First-principles data

crystal & case & theory & remark & most stable charge state from VBM to CBM of ML WSe2 [e] \\
\hline
Se vacancy with added O near the interface of amorphous HfO2 on monolayer WSe2 & interface 1, 1.6 Å deep in the monolayer WSe2 & r²SCAN+rVV10 & one site in one model; shallow levels aren't counted & 0.00 \\